With optB88-vdW//rev-vdW-DF2, we obtain for the surface reaction CH3C(C)CHC(CH3)CH2O* + O* ⟶ CH3C(C)CHC(CH3)CHO* + OH* on the Ru(10-11) slab (remark: not checked against measurements) a reaction energy (each species adsorbed separately) of -0.12 eV.